DFT results

Formula	Space group	Case	Functional	Remark	Formation energy [eV]
rhombohedral Ag3Cu2	No. 166	neutral vacant Ag site (next to 9 Ag and 3 Cu), 35-atom cell, Ag-rich growth conditions	SevenNet-l3i5 (machine-learned potential)	-	0.82
Ca2PbI6	P-31m	neutral O interstitial, 27-atom cell, from the pure elements	mBEEF	doubtful: it includes the strain energy of another functional's geometry	-0.57